Computed values

rVV10 gives hexagonal MoVS4 (P-6m2) a lowest zone-center optical phonon frequency (negative if imaginary) of 29.65 cm^-1. DFT-PBEsol predicts that trigonal RbLiSnCl6 (P312) (at 1 GPa) has a static dielectric constant ε0 of 5.8.